Calculations on ordered Hg<sub>0.2</sub>Zn<sub>0.8</sub>Se<sub>0.8</sub>Te<sub>0.2</sub> [Imm2, orthorhombic] with DFT (r2SCAN) (remark: without LO-TO splitting) yield a highest zone-center phonon frequency of 226 cm⁻¹.

Calculations on PtRb<sub>2</sub>O<sub>2</sub> [Immm, orthorhombic] with DFT (r2SCAN) (remark: without LO-TO splitting) yield a highest zone-center phonon frequency of 533 cm⁻¹.

Calculations on GaAlCuS<sub>3</sub>Br [Cm, monoclinic] (sheared by +4.5% between the [001] and [010] axes) with DFT (PBEsol) (remark: without LO-TO splitting) yield a highest zone-center phonon frequency of 449 cm⁻¹.

Calculations on Al2BSb3 [I-4m2] with PET-OMAD-S (machine-learned potential) (remark: without LO-TO splitting) yield a highest zone-center phonon frequency of 500 cm⁻¹.

With PET-OMAD-S (machine-learned potential), we obtain for AlZnLiSc [F-43m, cubic] (remark: without LO-TO splitting) a highest zone-center phonon frequency of 399 cm⁻¹.

With MACE-MPA-0 (machine-learned potential), we obtain for Pt<sub>4</sub>Ta<sub>3</sub> [I4/mmm, tetragonal] (remark: without LO-TO splitting) a highest zone-center phonon frequency of 156 cm⁻¹.

With DFT (PBEsol), we obtain for ScBaO<sub>2</sub>F [P4/mmm, tetragonal] (remark: without LO-TO splitting) a highest zone-center phonon frequency of 503 cm⁻¹.

With MACE-MPA-0 (machine-learned potential), we obtain for Sr2CrNbO6 [C2/m] (at 6 GPa) (remark: not the ground state; without LO-TO splitting) a highest zone-center phonon frequency of 829 cm⁻¹.